r²SCANh run on PbLu₁₅W₇TcO₄₈ [P1] finished: calculated bandgap energy = 1.4 eV